Calculated properties

Q: What does r²SCAN+rVV10 give for a surface N atom (bonded to 3 Ga, and to Si of the adsorbate; level with the adsorbate-free surface's top heavy atom) beside intact adsorbed SiF4 on bare GaN(10-10) (coverage 1.01 per nm²) (remark: partly dissociated, with a bond stretched by over 18%)?
A: The shortest N–Ga bond is 1.94 Å, the distance from N to its farthest bonded Ga neighbor is 1.96 Å and the interatomic distance of the N-Si bond (substrate to adsorbate) is 1.73 Å.